Calculated properties

Formula, Space group, Functional, Result
CeMn2Ge4O12, #125, r²SCAN+U, calculated lowest direct bandgap 0.63 eV
CH4N5Cl, #9, HSE06, calculated lowest direct bandgap 5.08 eV; calculated SOC-corrected band gap 4.99 eV